| Crystal | Space group | Case | Theory | Lowest zone-center optical phonon frequency (negative if imaginary) [1/cm] | Orientationally averaged electronic relative permittivity εr,∞ | Mean long-wavelength refractive index |
|---|---|---|---|---|---|---|
| tetragonal ordered Cs0.5K0.5Br0.5I0.5 | P4mm | (100) biaxial strain, ε = +1% | DFT-PBEsol | 24.35 | 2.704 | 1.644 |